Relaxed structures from a DFT study of these cases, among others:
- an antiparallel bilayer of CdCl2 on GaSe in AbbA BaC stacking; sites lettered from the bottom, anions in capitals, strained to a common lattice
- an antiparallel bilayer of CdCl2 on GaSe in AbbA CbA stacking; sites lettered from the bottom, anions in capitals, strained to a common lattice
- an antiparallel bilayer of CdCl2 on GaSe midway between AbbA BaC and AbbA CbA stacking; sites lettered from the bottom, anions in capitals, strained to a common lattice
- an antiparallel bilayer of CdCl2 on GaSe in AbbA AcB stacking; sites lettered from the bottom, anions in capitals, strained to a common lattice
- an antiparallel bilayer of CdCl2 on GaSe sliding from AbbA BaC to AbbA CbA stacking; sites lettered from the bottom, anions in capitals, strained to a common lattice
- an antiparallel bilayer of CdCl2 on GaSe with its upper layer shifted 1/6 of the cell's long diagonal from AbbA AcB stacking; sites lettered from the bottom, anions in capitals, strained to a common lattice
- an antiparallel bilayer of CdCl2 on GaSe with its upper layer shifted 5/12 of the cell's long diagonal from AbbA AcB stacking; sites lettered from the bottom, anions in capitals, strained to a common lattice
- an antiparallel bilayer of CdCl2 on GaSe with its upper layer shifted 7/12 of the cell's long diagonal from AbbA AcB stacking; sites lettered from the bottom, anions in capitals, strained to a common lattice

They can include metastable forms, forms that only their symmetry keeps from distorting, and reference structures, such as a clean host or a free molecule. Many lattices were held, and may come from another functional.

A free-standing sheet (1 Cd, 2 Cl, 2 Ga and 2 Se atoms), relaxed in r2SCAN+rVV10:
7
Lattice="3.264 -1.8845 0 3.264 1.8845 0 0 0 25" pbc="T T F"
Se 0 0 6.76
Ga 2.176 0 7.915
Ga 2.176 0 10.348
Se 0 0 11.503
Cl 0 0 15.311
Cd 4.352 0 16.785
Cl 2.176 0 18.259

A free-standing sheet (1 Cd, 2 Cl, 2 Ga and 2 Se atoms), relaxed in r2SCAN+rVV10 with the layers' lateral shift held:
7
Lattice="3.264 -1.8845 0 3.264 1.8845 0 0 0 25" pbc="T T F"
Se 0.009 0 6.887
Ga 2.185 0 8.042
Ga 2.169 0 10.475
Se 6.517 0 11.629
Cl 1.098 0 15.17
Cd 5.438 0 16.643
Cl 3.256 0 18.118

A free-standing sheet (1 Cd, 2 Cl, 2 Ga and 2 Se atoms), relaxed in r2SCAN+rVV10:
7
Lattice="3.264 -1.8845 0 3.264 1.8845 0 0 0 25" pbc="T T F"
Se 0 0 7.084
Ga 2.176 0 8.239
Ga 2.176 0 10.671
Se 0 0 11.825
Cl 2.176 0 15.001
Cd 0 0 16.472
Cl 4.352 0 17.947

A free-standing sheet (1 Cd, 2 Cl, 2 Ga and 2 Se atoms), relaxed in r2SCAN+rVV10 with the layers' lateral shift held:
7
Lattice="3.264 -1.8845 0 3.264 1.8845 0 0 0 25" pbc="T T F"
Se 6.523 0 7.049
Ga 2.171 0 8.203
Ga 2.18 0 10.636
Se 0.005 0 11.79
Cl 2.717 0 15.023
Cd 0.545 0 16.495
Cl 4.899 0 17.969

A free-standing sheet (1 Cd, 2 Cl, 2 Ga and 2 Se atoms), relaxed in r2SCAN+rVV10 with the layers' lateral shift held:
7
Lattice="3.264 -1.8845 0 3.264 1.8845 0 0 0 25" pbc="T T F"
Se 6.527 0 7.026
Ga 2.175 0 8.18
Ga 2.178 0 10.613
Se 0 0 11.767
Cl 3.266 0 15.046
Cd 1.087 0 16.518
Cl 5.439 0 17.992

A free-standing sheet (1 Cd, 2 Cl, 2 Ga and 2 Se atoms), relaxed in r2SCAN+rVV10 with the layers' lateral shift held:
7
Lattice="3.264 -1.8845 0 3.264 1.8845 0 0 0 25" pbc="T T F"
Se 0.003 0 7.051
Ga 2.179 0 8.206
Ga 2.174 0 10.638
Se 6.523 0 11.792
Cl 3.815 0 15.02
Cd 1.63 0 16.492
Cl 5.979 0 17.966

A free-standing sheet (1 Cd, 2 Cl, 2 Ga and 2 Se atoms), relaxed in r2SCAN+rVV10:
7
Lattice="3.264 -1.8845 0 3.264 1.8845 0 0 0 25" pbc="T T F"
Se 0 0 7.09
Ga 2.176 0 8.245
Ga 2.176 0 10.678
Se 0 0 11.831
Cl 4.352 0 14.992
Cd 2.176 0 16.464
Cl 0 0 17.938

A free-standing sheet (1 Cd, 2 Cl, 2 Ga and 2 Se atoms), relaxed in r2SCAN+rVV10 with the layers' lateral shift held:
7
Lattice="3.264 -1.8845 0 3.264 1.8845 0 0 0 25" pbc="T T F"
Se 6.52 0 6.886
Ga 2.169 0 8.04
Ga 2.182 0 10.473
Se 0.01 0 11.628
Cl 5.429 0 15.172
Cd 3.267 0 16.646
Cl 1.096 0 18.12

A free-standing sheet (1 Cd, 2 Cl, 2 Ga and 2 Se atoms), relaxed in rev-vdW-DF2:
7
Lattice="3.2894 -1.8991 0 3.2894 1.8991 0 0 0 25" pbc="T T F"
Se 0 0 6.755
Ga 2.193 0 7.93
Ga 2.193 0 10.382
Se 0 0 11.559
Cl 0 0 15.301
Cd 4.386 0 16.78
Cl 2.193 0 18.257

A free-standing sheet (1 Cd, 2 Cl, 2 Ga and 2 Se atoms), relaxed in rev-vdW-DF2 with the layers' lateral shift held:
7
Lattice="3.2894 -1.8991 0 3.2894 1.8991 0 0 0 25" pbc="T T F"
Se 0.012 0 6.876
Ga 2.205 0 8.052
Ga 2.183 0 10.504
Se 6.564 0 11.68
Cl 1.108 0 15.168
Cd 5.48 0 16.646
Cl 3.28 0 18.123

A free-standing sheet (1 Cd, 2 Cl, 2 Ga and 2 Se atoms), relaxed in rev-vdW-DF2:
7
Lattice="3.2894 -1.8991 0 3.2894 1.8991 0 0 0 25" pbc="T T F"
Se 0 0 7.066
Ga 2.193 0 8.242
Ga 2.193 0 10.694
Se 0 0 11.869
Cl 2.193 0 15.009
Cd 0 0 16.485
Cl 4.386 0 17.962

A free-standing sheet (1 Cd, 2 Cl, 2 Ga and 2 Se atoms), relaxed in rev-vdW-DF2 with the layers' lateral shift held:
7
Lattice="3.2894 -1.8991 0 3.2894 1.8991 0 0 0 25" pbc="T T F"
Se 6.572 0 7.032
Ga 2.186 0 8.208
Ga 2.199 0 10.659
Se 0.007 0 11.835
Cl 2.738 0 15.029
Cd 0.549 0 16.506
Cl 4.936 0 17.983

A free-standing sheet (1 Cd, 2 Cl, 2 Ga and 2 Se atoms), relaxed in rev-vdW-DF2 with the layers' lateral shift held:
7
Lattice="3.2894 -1.8991 0 3.2894 1.8991 0 0 0 25" pbc="T T F"
Se 6.578 0 7.013
Ga 2.192 0 8.189
Ga 2.195 0 10.64
Se 0 0 11.816
Cl 3.292 0 15.047
Cd 1.096 0 16.524
Cl 5.48 0 18.001

A free-standing sheet (1 Cd, 2 Cl, 2 Ga and 2 Se atoms), relaxed in rev-vdW-DF2 with the layers' lateral shift held:
7
Lattice="3.2894 -1.8991 0 3.2894 1.8991 0 0 0 25" pbc="T T F"
Se 0.005 0 7.042
Ga 2.198 0 8.218
Ga 2.19 0 10.67
Se 6.572 0 11.845
Cl 3.845 0 15.015
Cd 1.643 0 16.493
Cl 6.025 0 17.97

A free-standing sheet (1 Cd, 2 Cl, 2 Ga and 2 Se atoms), relaxed in rev-vdW-DF2:
7
Lattice="3.2894 -1.8991 0 3.2894 1.8991 0 0 0 25" pbc="T T F"
Se 0 0 7.087
Ga 2.193 0 8.262
Ga 2.193 0 10.714
Se 0 0 11.889
Cl 4.386 0 14.982
Cd 2.193 0 16.459
Cl 0 0 17.936

A free-standing sheet (1 Cd, 2 Cl, 2 Ga and 2 Se atoms), relaxed in rev-vdW-DF2 with the layers' lateral shift held:
7
Lattice="3.2894 -1.8991 0 3.2894 1.8991 0 0 0 25" pbc="T T F"
Se 6.567 0 6.878
Ga 2.182 0 8.054
Ga 2.202 0 10.506
Se 0.014 0 11.682
Cl 5.468 0 15.165
Cd 3.293 0 16.643
Cl 1.107 0 18.12

A free-standing sheet (1 Cd, 2 Cl, 2 Ga and 2 Se atoms), relaxed in optB86b-vdW:
7
Lattice="3.28 -1.8937 0 3.28 1.8937 0 0 0 25" pbc="T T F"
Se 0 0 6.759
Ga 2.187 0 7.938
Ga 2.187 0 10.385
Se 0 0 11.565
Cl 0 0 15.287
Cd 4.373 0 16.769
Cl 2.187 0 18.25

A free-standing sheet (1 Cd, 2 Cl, 2 Ga and 2 Se atoms), relaxed in optB86b-vdW with the layers' lateral shift held:
7
Lattice="3.28 -1.8937 0 3.28 1.8937 0 0 0 25" pbc="T T F"
Se 0.013 0 6.878
Ga 2.2 0 8.057
Ga 2.175 0 10.504
Se 6.545 0 11.683
Cl 1.106 0 15.157
Cd 5.464 0 16.639
Cl 3.271 0 18.119

A free-standing sheet (1 Cd, 2 Cl, 2 Ga and 2 Se atoms), relaxed in optB86b-vdW:
7
Lattice="3.28 -1.8937 0 3.28 1.8937 0 0 0 25" pbc="T T F"
Se 0 0 7.064
Ga 2.187 0 8.243
Ga 2.187 0 10.69
Se 0 0 11.868
Cl 2.187 0 15.003
Cd 0 0 16.483
Cl 4.373 0 17.963

A free-standing sheet (1 Cd, 2 Cl, 2 Ga and 2 Se atoms), relaxed in optB86b-vdW with the layers' lateral shift held:
7
Lattice="3.28 -1.8937 0 3.28 1.8937 0 0 0 25" pbc="T T F"
Se 6.553 0 7.031
Ga 2.18 0 8.21
Ga 2.193 0 10.656
Se 0.007 0 11.835
Cl 2.731 0 15.022
Cd 0.547 0 16.502
Cl 4.922 0 17.983

A free-standing sheet (1 Cd, 2 Cl, 2 Ga and 2 Se atoms), relaxed in optB86b-vdW with the layers' lateral shift held:
7
Lattice="3.28 -1.8937 0 3.28 1.8937 0 0 0 25" pbc="T T F"
Se 6.559 0 7.01
Ga 2.185 0 8.189
Ga 2.189 0 10.636
Se 0 0 11.814
Cl 3.283 0 15.042
Cd 1.092 0 16.522
Cl 5.465 0 18.003

A free-standing sheet (1 Cd, 2 Cl, 2 Ga and 2 Se atoms), relaxed in optB86b-vdW with the layers' lateral shift held:
7
Lattice="3.28 -1.8937 0 3.28 1.8937 0 0 0 25" pbc="T T F"
Se 0.005 0 7.039
Ga 2.192 0 8.218
Ga 2.183 0 10.665
Se 6.553 0 11.844
Cl 3.834 0 15.01
Cd 1.638 0 16.491
Cl 6.008 0 17.972

A free-standing sheet (1 Cd, 2 Cl, 2 Ga and 2 Se atoms), relaxed in optB86b-vdW:
7
Lattice="3.28 -1.8937 0 3.28 1.8937 0 0 0 25" pbc="T T F"
Se 0 0 7.082
Ga 2.187 0 8.261
Ga 2.187 0 10.707
Se 0 0 11.885
Cl 4.373 0 14.979
Cd 2.187 0 16.459
Cl 0 0 17.94

A free-standing sheet (1 Cd, 2 Cl, 2 Ga and 2 Se atoms), relaxed in optB86b-vdW with the layers' lateral shift held:
7
Lattice="3.28 -1.8937 0 3.28 1.8937 0 0 0 25" pbc="T T F"
Se 6.548 0 6.88
Ga 2.174 0 8.059
Ga 2.197 0 10.506
Se 0.015 0 11.685
Cl 5.452 0 15.154
Cd 3.283 0 16.636
Cl 1.104 0 18.117

A free-standing sheet (1 Cd, 2 Cl, 2 Ga and 2 Se atoms), relaxed in LDA:
7
Lattice="3.2206 -1.8594 0 3.2206 1.8594 0 0 0 25" pbc="T T F"
Se 0 0 6.851
Ga 2.147 0 8.012
Ga 2.147 0 10.416
Se 0 0 11.579
Cl 0 0 15.256
Cd 4.294 0 16.705
Cl 2.147 0 18.151

A free-standing sheet (1 Cd, 2 Cl, 2 Ga and 2 Se atoms), relaxed in LDA with the layers' lateral shift held:
7
Lattice="3.2206 -1.8594 0 3.2206 1.8594 0 0 0 25" pbc="T T F"
Se 0.007 0 6.973
Ga 2.154 0 8.134
Ga 2.141 0 10.538
Se 6.433 0 11.7
Cl 1.08 0 15.121
Cd 5.366 0 16.57
Cl 3.216 0 18.016

A free-standing sheet (1 Cd, 2 Cl, 2 Ga and 2 Se atoms), relaxed in LDA:
7
Lattice="3.2206 -1.8594 0 3.2206 1.8594 0 0 0 25" pbc="T T F"
Se 0 0 7.184
Ga 2.147 0 8.345
Ga 2.147 0 10.749
Se 0 0 11.911
Cl 2.147 0 14.929
Cd 0 0 16.377
Cl 4.294 0 17.823

A free-standing sheet (1 Cd, 2 Cl, 2 Ga and 2 Se atoms), relaxed in LDA with the layers' lateral shift held:
7
Lattice="3.2206 -1.8594 0 3.2206 1.8594 0 0 0 25" pbc="T T F"
Se 6.436 0 7.145
Ga 2.142 0 8.306
Ga 2.152 0 10.71
Se 0.005 0 11.872
Cl 2.682 0 14.956
Cd 0.537 0 16.405
Cl 4.833 0 17.851

A free-standing sheet (1 Cd, 2 Cl, 2 Ga and 2 Se atoms), relaxed in LDA with the layers' lateral shift held:
7
Lattice="3.2206 -1.8594 0 3.2206 1.8594 0 0 0 25" pbc="T T F"
Se 6.44 0 7.121
Ga 2.146 0 8.283
Ga 2.149 0 10.687
Se 0.001 0 11.848
Cl 3.223 0 14.98
Cd 1.073 0 16.429
Cl 5.366 0 17.875

A free-standing sheet (1 Cd, 2 Cl, 2 Ga and 2 Se atoms), relaxed in LDA with the layers' lateral shift held:
7
Lattice="3.2206 -1.8594 0 3.2206 1.8594 0 0 0 25" pbc="T T F"
Se 0.003 0 7.153
Ga 2.15 0 8.314
Ga 2.146 0 10.718
Se 6.437 0 11.88
Cl 3.764 0 14.946
Cd 1.609 0 16.395
Cl 5.9 0 17.841

A free-standing sheet (1 Cd, 2 Cl, 2 Ga and 2 Se atoms), relaxed in LDA:
7
Lattice="3.2206 -1.8594 0 3.2206 1.8594 0 0 0 25" pbc="T T F"
Se 0 0 7.2
Ga 2.147 0 8.361
Ga 2.147 0 10.765
Se 0 0 11.927
Cl 4.294 0 14.906
Cd 2.147 0 16.356
Cl 0 0 17.802

A free-standing sheet (1 Cd, 2 Cl, 2 Ga and 2 Se atoms), relaxed in LDA with the layers' lateral shift held:
7
Lattice="3.2206 -1.8594 0 3.2206 1.8594 0 0 0 25" pbc="T T F"
Se 6.436 0 6.972
Ga 2.142 0 8.134
Ga 2.151 0 10.538
Se 0.007 0 11.7
Cl 5.36 0 15.121
Cd 3.222 0 16.57
Cl 1.079 0 18.016

A free-standing sheet (1 Cd, 2 Cl, 2 Ga and 2 Se atoms), relaxed in r2SCAN+rVV10 with the layers' lateral shift held:
7
Lattice="3.264 -1.8845 0 3.264 1.8845 0 0 0 25" pbc="T T F"
Se 3.263 1.875 6.966
Ga 2.175 -0.009 8.12
Ga 2.177 0.007 10.553
Se 3.265 -1.873 11.707
Cl 3.266 0.46 15.104
Cd 1.087 0.474 16.577
Cl 5.439 0.479 18.051
